Computed values

r2SCAN meta-GGA predicts that nitrogen substituting for oxygen in amorphous indium gallium zinc oxide (In:Ga:Zn = 1:1:4) (O site, bond lengths before defect formation: 1.83 Å to Ga, 1.98 Å to Zn, 2.05 Å to In, εF at CBM, vs. ½N₂ and ½O₂) (remark: a learned potential made the glass; not checked against measurements, and a related check on crystals missed; one site in one model; includes a lasting rearrangement of the glass) has a defect formation energy E^f[X^q] for q = +1 of 4.80 eV.